Simulation summary

MoW2N3 (space group P-6m2, no. 187) by LDA → DOS near EF (about ±0.2 eV) 0.514 states/eV per atom
zinc-blende niobium nitride (space group F-43m, no. 216) by PW91 → DOS near EF (about ±0.2 eV) 0.728 states/eV per atom, average Fermi velocity 3.526 10⁵ m/s